DFT results

Crystal	Space group	Case	Method	Remark	Result
CoSi2	Fm-3m	fluorite-type structure, in tension along [110], other stresses relaxed	DFT (r2SCAN)	-	minimum acoustic wave modulus ρv_min² (10% strain in tension) 20.6 GPa; minimum acoustic wave modulus ρv_min² (12.5% strain in tension) 13.9 GPa
Ab Bc-stacked BN bilayer at 0° twist	-	under -1% biaxial strain, stacking listed bottom to top, anions in uppercase	DFT (LDA)	not checked against measurements	VBM relative to the vacuum level above -5.950 eV; E_CBM w.r.t. the vacuum above the top surface -1.566 eV
gaseous bis(pentamethylcyclopentadienyl)strontium (Sr(C5Me5)2)	-	Sr atom (bonded to 10 C), molecule in vacuo	r²SCAN ΔSCF on r²SCAN+rVV10 geometries	its lab check passed, but lacked some of these elements	core-level Sr 3d5/2 binding-energy shift (relative to Sr bonded to 10 C in gaseous SrCp2) -0.93 eV; initial-state part of the Sr 3d5/2 shift (relative to Sr bonded to 10 C in gaseous SrCp2) -0.49 eV; final-state (screening) part of the Sr 3d5/2 shift (relative to Sr bonded to 10 C in gaseous SrCp2) -0.44 eV
gas-phase electron-impact dissociative ionization COF2 + e⁻ → O⁺ + CF2 + 2e⁻	-	-	PBE0-D3(BJ)//ωB97X-D3(BJ)	not checked against measurements	thermochemical onset at 0 K 20.73 eV
AlMe2Cl adsorbed on Si(111), with one H on each top Si atom	-	coverage 0.87 per nm², intact	rev-vdW-DF2//r²SCAN+rVV10	not checked against measurements; counts from the monomer, though the vapour can be largely dimers	E_slab+ads − E_slab − E_ads,free -0.46 eV
clean TiN(100) vs. a-SiO2 with 4.1 OH/nm²	-	initial uptake of MoCl5 after the inhibitor butyl(dimethylamino)dimethylsilane (100 Pa; a layer with a one-molecule gap in each cell wherever it stays), precursor partial pressure 10 Pa	transition-state theory on r²SCAN+rVV10 (no better than guessing on published processes)	this method missed its lab check on sticking probabilities; first steps on ideal surfaces, not a film's selectivity; one patch of a glass that a learned potential made; the slab has a lower form; this approach missed its lab check on selectivity; uptake on SiO2 is rough; uptake on TiN(100) may be too high	log10 of the uptake rate on TiN(100) over that on SiO2 at 250 °C 4.9; log10 of the uptake rate on TiN(100) over that on SiO2 at 400 °C 4.9
bare Ru(0001)	-	inhibitor layer of 1-octanethiol (bound by OctSH → C8H17S* + ½ H2), 1.57 nm² cell	optB88-vdW//r²SCAN+rVV10	r2SCAN+rVV10 missed its lab check on layers' densities and losses	stepwise reaction energy per added molecule for a coverage increase from 3.8 to 4.4 molecules/nm² -2.83 eV; stepwise reaction energy per added molecule for a coverage increase from 4.4 to 5.1 molecules/nm² -2.24 eV; stepwise reaction energy per added molecule for a coverage increase from 5.1 to 5.7 molecules/nm² -2.58 eV; stepwise reaction energy per added molecule for a coverage increase from 5.7 to 6.3 molecules/nm² 0.66 eV
gas-phase reaction NbBr5 + NH3 → NbBr4(NH2) + HBr	-	-	ωB97M(2)//PBE0-D3(BJ)	not checked against measurements; the barrier from the reactants' complex may be much higher	one-step activation enthalpy at 298 K relative to the separated reactants 40.3 kJ mol⁻¹
GaCl3/β-Ga2O3(010) (clean surface)	-	associative (non-dissociative) adsorption at 0.73 nm⁻²	r²SCAN+rVV10	the surface is metastable, as it has a lower form; at best metastable, as a reacted form is lower in r2SCAN+rVV10	slab deformation energy 0.78 eV; adsorbate deformation energy 0.71 eV; interaction energy of adsorbate and substrate frozen in their adsorbed geometries -4.40 eV; adsorption energy contribution from nonlocal vdW correlation -0.46 eV; ΔZPVE upon adsorption 0.04 eV; highest adsorbate harmonic frequency 392 cm-1
Ga in place of one Pt atom in the top plane of the Pt(111) surface	-	-	r²SCAN+rVV10 on rescaled rev-vdW-DF2 geometries	the same calculation in rev-vdW-DF2 missed its lab check on pure metals	substitutional incorporation energy (Ga source: gaseous GaH3 minus 3/2 H2, Pt sink: crystalline Pt) -3.47 eV; segregation energy relative to the equivalent site 4.6 Å below the surface (negative if this site is favored) -0.01 eV
wurtzite Al0.67Sc0.33N alloyed with Ga at 33.3% of the cation sites	-	zero pressure, one Sc16Al16Ga16N48 SQS, single-domain state	DFT (LDA)	not checked against measurements	C11 299 GPa; C12 153 GPa; C13 135 GPa; C33 214 GPa; C44 86 GPa
amorphous 2:3:1 indium-gallium-zinc oxide	-	In atom (neighbours O at 2.11, 2.23, 2.23, 2.26, 2.29 and 2.33 Å; nearest metal Zn at 3.18 Å; 4.82 Å from the defect) at an O vacancy (charge +1; the missing O was bonded to 2 In and 2 Ga; nearest metals Ga at 1.9 Å, In at 2.0 Å, In at 2.6 Å, Ga at 2.7 Å and Zn at 3.0 Å)	DFT (r2SCAN)	not checked against measurements; a learned potential made the glass; this method's Ga and In couplings were 30 to 70% too small in two measured radicals; the isotropic part lacks core polarization; this form is never the stable one in HSE06	isotropic hyperfine interaction with the indium-115 nucleus 31.1 MHz; ¹¹⁵In hyperfine coupling tensor principal component (smallest in magnitude) 29.9 MHz; middle eigenvalue of the In-115 hyperfine matrix (ordered by magnitude) 30.3 MHz; principal hyperfine parameter A_ii of ¹¹⁵In (largest in magnitude) 33.0 MHz
gaseous Mo(CO)(PF3)	-	name: carbonyl(trifluorophosphine)molybdenum	CCSD(T)//ωB97X-D3(BJ)	not checked against measurements; a ground state's spin is unsure	vertical IE 7.66 eV; vertical EA 1.32 eV; AEA 1.70 eV
amorphous SiO2 with 4.1 OH/nm²	-	band of the bend of OH bonded to Si (mixed with the antisymmetric Si-O stretch of OH bonded to Si; the 3rd highest in wavenumber of 4 such; one mode per cell) at the reacting site before the step O-H* + HfCl4 → O-HfCl3* + HCl, simulation cell of 1.5 nm²	rev-vdW-DF2	not checked against measurements; one small patch, and a learned potential made the glass	IR intensity per cell with the field normal to the surface 13 km/mol
a shorted capacitor of tetragonal (P4mm) BaTiO3 (001) between RuO2-ended SrRuO3(001) electrodes	-	17 cation planes thick, ending in BaO, cubic perovskite SrRuO3 strained to fit the film, abrupt single-domain model, with Pb in place of all the outermost cations at its top interface	spin-polarized r²SCAN+rVV10 on geometries relaxed without spin	not checked against measurements	energy per unit area for upward polarization relative to downward 0.03 J/m²
gas-phase SbCl4 fragmenting into SbCl3 and atomic chlorine	-	-	PBE0-D3(BJ)//ωB97X-D3(BJ)	not checked against measurements	bond dissociation energy at 0 K 1.02 eV